DFT results

davemaoite (CaSiO$_{3}$) (Pm$\bar{3}$m, cubic), (110) plane strained biaxially by +1.5%
functional: WC
calculated band gap: 3.5 eV

AlIn$_{4}$N$_{2}$Sb$_{3}$ (R3m, rhombohedral)
functional: SevenNet-l3i5 (machine-learned potential)
lowest optical phonon at the zone centre (negative if imaginary): 23.52 cm⁻¹

Pb$_{4}$MgSe$_{3}$S$_{2}$ (Immm, orthorhombic)
functional: DFT (PBEsol)
remark: doubtful: the gap is so narrow that the bands may be inverted
hole mass (harmonic mean over directions): 0.166 m_e

ZrScN$_{2}$ (R$\bar{3}$m, rhombohedral)
functional: r2SCAN meta-GGA
density: 5.822 g/cm³
mean distance to the nearest neighbour: 2.270 Å
lattice constant a: 3.211 Å
lattice constant c: 15.74 Å
mean distance from the Zr site to its 6 nearest neighbours: 2.271 Å